Computed values

Within ωB97M-V/C-PCM//B3LYP-D4, the oxidation of the Ge–Si bond in the SiGe cluster model Ge(SiH3)F2-SiH3 by HO2⁻ in water (with 3 more explicit water molecules and 1 mol dm⁻³ etchant, oxidation in more than one step, not the most favourable route found) (remark: this method missed its lab check; rough, as a constrained structure stands in for a saddle; ωB97M-V's barriers for Ge and SiGe are far above those from measured etch rates) is found to have a Gibbs energy barrier at 25 °C (largest rise from the reactants or any minimum reached first) of 58.1 kJ/mol.